Benchmark for K2PdO2 (Immm)

Density. Calculations give 4.56 g/cm³ with r2SCAN+rVV10, 4.42 g/cm³ with HSE06, 4.26 g/cm³ with PBE, 4.278 g/cm³ with PBEsol and 4.47 g/cm³ with r2SCAN. Experiment gives 4.44 g/cm³ (X-ray density, X-ray diffraction) and 4.436 g/cm³ (X-ray density, X-ray diffraction).